Task: estimate the r2SCAN molecular dynamics result for the recoil ejection of Cl from the surface of clean Cu(110) surface after addition of 2.8 Cl/nm² (outermost Cl atom with 2 Cl-Cu bonds to the surface, recoil along the outward surface normal, 0.72 nm² cell, 0 K) (remark: this method missed its lab check on differences between elements' cohesive energies; from the kinematics of one elastic head-on hit from behind, so not a sputtering threshold).
Answer: He ion energy required to give the threshold recoil in a head-on elastic collision 10.7 eV, Ne ion energy required to give the threshold recoil in a head-on elastic collision 4.23 eV, Ar ion energy required to give the threshold recoil in a head-on elastic collision 3.93 eV, Kr ion energy required to give the threshold recoil in a head-on elastic collision 4.68 eV, Xe ion energy required to give the threshold recoil in a head-on elastic collision 5.84 eV and electron energy E$_e$ required to produce the threshold recoil in a head-on elastic collision 59.7 keV